{"formula": "BaRa3F8", "sg": "Pm-3m", "xc": "r²SCAN+D3(BJ)", "mh* (harmonic average over directions) [m0]": 3.285, "maximum zone-centre vibrational frequency of the computational cell [cm^-1]": 310.4, "formation energy referenced to the Fm3̄m phases of RaF₂ and BaF₂ [meV per atom]": 2.242}